r2SCAN+rVV10 run on dehydrated amorphous SiO2 surface exposing strained silicon atoms and bearing 1.4 free OH groups per square nanometer, surface O atom (bonded to H and Si, and to Hf of the adsorbate; 0.2 Å below the adsorbate-free surface's top heavy atom) beside intact adsorbed HfI4, θ = 0.69 nm⁻² (remark: one small patch, and a learned potential made the glass; the surface is metastable, as it has a lower form; at best metastable, as a reacted form is lower) finished: bond length O-H = 0.97 Å, bond length O-Si = 1.68 Å, bond length O-Hf (to the adsorbate) = 2.27 Å